According to DD-RSH-CAM, the point defect H_As in cubic Al₈SbAs₇ (space group No. 216) (site 24g of an ordered alloy, 4 Al neighbours, ⟨d⟩ = 2.47 Å) has a distance from the H atom to its nearest neighbour, Al (charge -2) of 1.62 Å and a displacement of the H atom from the lattice site (charge -2) of 1.14 Å.